SmAgTe2 (samarium silver telluride) [P-421m, no. 113], neutral tellurium-site vacancy, under tellurium-rich conditions by r²SCAN+rVV10 → defect formation energy 3.2 eV
Ca4AgAsSe2 [I4/mmm, no. 139], neutral silver-site vacancy, under silver-rich conditions by r²SCAN+rVV10 → defect formation energy -0.2 eV
zinc-blende ZnS [F-43m], neutral Zn vacancy, Zn-rich by DFT-r2SCAN → defect formation energy 4.7 eV
SrCu2ThS4 (strontium copper thorium sulfide) [P2/m, no. 10], neutral sulfur-site vacancy, under sulfur-rich conditions by DFT-r2SCAN → defect formation energy 4.1 eV
cubic perovskite BaOsO3, neutral oxygen-site vacancy, under oxygen-rich conditions by DFT-PBEsol → defect formation energy 3.9 eV
W5Re2C7 (tungsten rhenium carbide) [Amm2, no. 38], neutral carbon-site vacancy, under carbon-rich conditions by DFT-r2SCAN → defect formation energy 2.5 eV
Ag8Ru8O27 [P-4m2], neutral O vacancy, O-rich by DFT-r2SCAN → defect formation energy 0.3 eV
MnSc2Hf2N5 [C2/m], neutral N vacancy, N-rich by DFT-r2SCAN → defect formation energy 3.5 eV
AuInO2 (gold indium oxide) [C2/m, no. 12], neutral indium-site vacancy, under indium-rich conditions by DFT-r2SCAN → defect formation energy 5.0 eV
Ca15Mg6Sb4As2S12 [P3], neutral S vacancy, S-rich by r²SCAN+rVV10 → defect formation energy 4.4 eV
Ag2CdGeSe4 [P-42m, no. 111], neutral germanium-site vacancy, under germanium-rich conditions by r²SCAN+rVV10 → defect formation energy 3.2 eV
TiRu7O16 (titanium ruthenium oxide) [Immm, no. 71], neutral oxygen-site vacancy, under oxygen-rich conditions by DFT-r2SCAN → defect formation energy 3.5 eV
Gd25Rh53 [P-6m2], neutral Rh vacancy, Rh-rich by DFT-r2SCAN → defect formation energy 1.2 eV
OsAsSe [P21/c], neutral As vacancy, As-rich by r²SCAN+rVV10 → defect formation energy 4.1 eV
YInS2 (yttrium indium sulfide) [P63/mmc, no. 194], neutral sulfur-site vacancy, under sulfur-rich conditions by r²SCAN+rVV10 → defect formation energy 4.2 eV
ordered RuTe0.5S1.5 [R3, no. 146], neutral tellurium-site vacancy, under tellurium-rich conditions by r²SCAN+rVV10 → defect formation energy 3.2 eV
LiScHf4Zr15O39 [P1], neutral Zr vacancy, Zr-rich by DFT-r2SCAN → defect formation energy 0.9 eV
Ni(HCO3)2 [P21/c, no. 14], neutral oxygen-site vacancy, under oxygen-rich conditions by r²SCAN+U → defect formation energy 3.0 eV
MnFeNi4Rh2 [I4/mmm], neutral Ni vacancy, Ni-rich by DFT-r2SCAN → defect formation energy 1.9 eV
Ba4B11O20F [Cmc21], neutral O vacancy, O-rich by DFT-r2SCAN → defect formation energy 5.9 eV
Co2ScAl3O8 (cobalt scandium aluminum oxide) [P4332, no. 212], neutral oxygen-site vacancy, under oxygen-rich conditions by r²SCAN+U → defect formation energy 6.7 eV
K5Ba3Bi4Hf4O24 [P-42m], neutral O vacancy, O-rich by DFT-r2SCAN → defect formation energy 0.2 eV
KNa11BiNb3O16 [Cm], neutral O vacancy, O-rich by r²SCANh → defect formation energy 2.1 eV
NaBaLaWO6 [P21, no. 4], neutral oxygen-site vacancy, under oxygen-rich conditions by r²SCAN+U → defect formation energy 5.7 eV